Computed values

crystal & symmetry & method & result \\
\hline
Ta2Zr2C3 & C2/m & the Boltzmann equation for a metal (on r2SCAN's electron-phonon coupling, with PBEsol's spin-orbit correction) & electron mean free path λ at 300 K (r2SCAN, with any SOC correction) 8.7 nm; resistivity due to phonon scattering at 300 K, calculated with the r2SCAN functional and any correction for spin-orbit interaction 21.83 μΩ-cm; electrical resistivity of a square nanowire 8 nm wide at 300 K (r2SCAN, with any SOC correction) 29.0 μΩ-cm; electron Drude lifetime τD at T = 300 K from r2SCAN, with spin–orbit correction if any 14.7 fs; ρ_max/ρ_min over crystal directions 2.17; minimum eigenvalue of the electron-phonon resistivity tensor ρe-ph at 300 K 14.84 μΩ-cm \\
TiSr3O5 & I4/mcm & an independent-particle absorption spectrum (r2SCAN, shifted to HSE06's gap) & refractive index at 589 nm (for photon energies below the direct gap) 1.93; computed absorption onset relative to the band gap 0.31 eV; birefringence (λ = 589 nm) 0.041; index of refraction n for 589 nm light 1.927 \\
ZrMnPt6 & P4/mmm & r²SCAN & formation enthalpy -0.8 eV atom⁻¹ \\
L12 Ir3Sc (211) & - & r²SCAN & E_surf 2.5 J/m² \\